Simulation summary

When the etch step (*O)3Si(OH) + HF(g) + H2O(g) → (*O)2SiF(OH) + *OH + H2O(g) (HF breaking the Si-O back bond, with H2O as the proton's relay) on amorphous SiO2 with 1.4 free OH per nm² (at the Si that starts bonded to O at 1.62, O at 1.64, O at 1.64 and O at 1.66 Å, whose 1.66 Å bond breaks, 1.45 nm² cell) is calculated with RPBE//r2SCAN+rVV10 (remark: not checked against measurements; one patch of a glass that a learned potential made; one site of one small amorphous model; the surface is metastable, as it has a lower form), the co-adsorption energy of the two reactant molecules (negative if bound) is -0.50 eV, the ΔE_rxn with reactants and products at infinite separation is -1.62 eV, the energy of the separated products relative to the separated reactants for the best site found is -1.67 eV, the reaction energy from separated reactants to adsorbed products is -1.90 eV and the desorption energy E_des of the volatile product is 0.29 eV.
We ran RPBE//r2SCAN+rVV10 on the reaction N-AlCl2* + NH3 + NH3 → N-AlCl(NH2)* + NH3·HCl (co-reactant's ligand exchange; following N-H* + AlCl3 → N-AlCl2* + HCl; the grafted Al is bonded to one N and two NH2 of the surface) on β-Si3N4(0001), surface coverage 6.0 NH2 nm⁻² and 6.0 NH nm⁻² (surface cell area 1.50 nm²) (remark: not checked against measurements) and found that its co-adsorption energy of both molecules before reaction, negative if bound is -0.11 eV.
We ran HSE06-D3(BJ)//r2SCAN+rVV10 on the etch step (*NH)2(*O)Si(OH) + HF(g) + H2O(g) → (*NH)(*O)SiF(OH) + *NH2 + H2O(g) (HF breaking the Si-N back bond, with H2O as the proton's relay) on a-Si2N2O slab carrying 1.7 NH2, 3.4 OH and 3.4 NH per nm² of surface (1.18 nm² slab cell, reaction at the Si with starting bonds of 1.62 and 1.66 Å to O and 1.70 and 1.73 Å to N, of which the 1.73 Å one is cleaved) (remark: not checked against measurements; one patch of a glass that a learned potential made; one site of one small amorphous model; the surface is metastable, as it has a lower form) and found that its co-adsorption energy of the two reactant molecules (negative if bound) is -1.54 eV.